Computed values

Compound & Symmetry & System & Functional & Remark & Total magnetic moment in charge state -3 [μ_B] \\
\hline
monoclinic hafnium oxide & P2$_{1}$/c & Si–Y defect pair ($\mathrm{Si_{Hf}}$–$\mathrm{Y_{Hf}}$) & hybrid DFT (HSE06) & some electrons of Si_Hf–Y_Hf(-3) may be the host's own & 0 \\